First-principles data

formula & symmetry & method & heat of formation [eV atom⁻¹] \\
\hline
orthorhombic YMg14Sb & #38 & r2SCAN meta-GGA & -0.1 \\